Computed values

(10-10) rhombohedral VTaC2 surface (space group R-3m, rhombohedral), 5.3-Å-thick slab by DFT-PBEsol → E_surf 3.64 J/m2
(001) monoclinic Al4SiO8 surface (space group C2/m, monoclinic), 7.4-Å-thick slab by RPBE (remark: doubtful: it includes the strain energy of another functional's geometry) → E_surf 1.18 J/m2
PtNiGe2 (space group Pmc21), (010) surface, 6.1 Å film by DFT-PBE → E_surf 1.53 J/m2
(100) tetragonal NiAuLi2O4 surface (space group I-4m2, tetragonal), 8.6-Å-thick slab by DFT-PBE → E_surf 0.11 J/m2
Al5P2As3 (space group I-4m2), (100) surface, 7.9 Å film by DFT (LDA) (remark: doubtful: it includes the strain energy of another functional's geometry) → E_surf 0.98 J/m2
(100) orthorhombic SnFeMn2 surface (space group Ama2, orthorhombic), 6.4-Å-thick slab by DFT-PBE (remark: doubtful) → E_surf 1.44 J/m2
wurtzite AlAs (space group P63mc), (11-20) surface, 4.0 Å film by DFT-PBEsol → E_surf 0.65 J/m2
(11-20) rhombohedral PbCdSTe surface (space group R3m, rhombohedral), 8.4-Å-thick slab by MACE-MPA-0 (machine-learned potential) → E_surf 0.11 J/m2
(10-10) rhombohedral ordered Ba2Hg0.5Cd0.5Sn surface (space group R-3m, rhombohedral), 8.7-Å-thick slab by r²SCAN+rVV10 → E_surf 0.69 J/m2
tetragonal OsO2 (osmium(IV) oxide) (space group P4_2/mnm, tetragonal), (001) surface plane, 6.4-Å-thick slab by PW91 → E_surf 2.11 J/m2
hexagonal VGe2 (vanadium digermanide) (space group P6_222, hexagonal), (0001) surface plane, 6.6-Å-thick slab by DFT-PBEsol → E_surf 1.78 J/m2
(100) monoclinic NiPdSi2 surface (space group P2_1, monoclinic), 13.4-Å-thick slab by DFT-PBE (remark: doubtful: it includes the strain energy of another functional's geometry) → E_surf 0.74 J/m2